First-principles data

Ca4Al2Si2O11 [C2, no. 5], P_Si by r2SCAN with HSE06 band edges → (+/-) defect level above the top of the valence band 4.83 eV, (+/-) defect level below the bottom of the conduction band 1.74 eV, (-/3-) defect level above the top of the valence band 5.21 eV, (-/3-) defect level below the bottom of the conduction band 1.36 eV
Sr2Zn2O2SeS [P3m1, no. 156], H_i by hybrid DFT (HSE06) → (+/-) defect level above the top of the valence band 2.48 eV, (+/-) defect level below the bottom of the conduction band 0.62 eV
RaSb2F12 [C2] by r2SCAN+rVV10 → Sb–F nearest-neighbor distance 1.85 angstrom, Ra–F nearest-neighbor distance 2.81 angstrom
As2Se3 [C2/m], Se on As's site, site 4i at 0.12 0 0.43 by DD-RSH-CAM → zero-phonon transition energy for electron capture by the q = +1 defect 0.53 eV, Franck–Condon shift for electron capture at charge +1 0.58 eV, mean energy of the phonons coupled to electron capture by a center of charge +1 11 meV, Huang–Rhys factor S (lower bound, electron capture, q = +1) 51.4, classical energy barrier to non-radiative electron capture by the defect in charge state +1 0.00 eV
Y6FeSb2 (11-20) surface [P-62m, no. 189], top layer 2 Y, then FeSb2 by r2SCAN+rVV10 → work function 3.08 eV
orthorhombic MnAl6 (110) surface, top layer Al, then 2 Al by DFT (r2SCAN) → displacement of surface aluminum atoms away from the middle of the slab -0.08 angstrom
Ca3SiO [Imma, no. 74], F_O, at the allowed chemical potentials that minimize its formation energy by r2SCAN with HSE06 band edges → defect formation energy at mid-gap 0.55 eV
β-NiC2O4 (001) surface, top layer O, then O and C, from the bulk band edges by r2SCAN+U → ionisation energy 8.04 eV
elpasolite Cs2NaScF6 [Fm-3m] by r2SCAN with HSE06 band edges (remark: only lower bounds) → p-type pinning level above the valence band edge 0.48 eV, n-type doping limit below the CBM 0.90 eV
Bi6SeO12 [R-3, no. 148], O_i, Δμ from equilibrium with the host's decomposition products by r2SCAN with HSE06 band edges (remark: further charges may be stable) → defect formation energy at mid-gap 1.01 eV
Rb2(OH)Br [P21/m, no. 11], V_Br by r2SCAN+rVV10 with HSE06 band edges → unpaired electron count at charge +1 0.00, unpaired electron count at charge 0 1
CoAuF6 (-212) surface [P-1, no. 2], top layer half a layer of F, then half a layer of F and F by r2SCAN+U+rVV10 → surface energy per unit area 0.48 J/m2